{"compound": "PbSe4Sr3", "space_group": "#123", "system": "-1% biaxial strain in the (001) plane", "method": "DFT-PBEsol", "minimum optical phonon frequency ω_min at the Γ point (imaginary modes negative) [cm⁻¹]": 36.28}
{"compound": "Br4Cl2CsLiSn", "space_group": "#5", "system": "-1% biaxial strain in the (001) plane", "method": "PET-MAD-S 1.6 (machine-learned potential)", "minimum optical phonon frequency ω_min at the Γ point (imaginary modes negative) [cm⁻¹]": 29.86}